Computed values

MgSbTe2Br in C2/m | GLLB-SC | theoretical lowest direct bandgap 2.289 eV
SrLaGaO₄ in I4mm, using the SrLaAlO₄ cell parameters | GW (G0W0@r2SCAN) | theoretical lowest direct bandgap 5.214 eV
LiHfNO in Pmmn | PBE0-1/3 | theoretical lowest direct bandgap 4.557 eV
C6Br8O4 in P-1, at 3 GPa | DD-r2SCANH | theoretical lowest direct bandgap 4.176 eV
GaAsS₄ in I4̄ | r2SCAN meta-GGA | theoretical lowest direct bandgap 2.468 eV
RbCaSbI₆ in P312 | HSE06 hybrid DFT | theoretical lowest direct bandgap 3.287 eV | shear modulus (VRH average) 3.43 GPa | E_VRH 9.06 GPa | C11 18.29 GPa | C12 9.63 GPa | C13 6.06 GPa
As4SO7 in P-1 | AK13 | theoretical lowest direct bandgap 4.053 eV
Hg3BeS4 in R3m | TASK | theoretical lowest direct bandgap 0.907 eV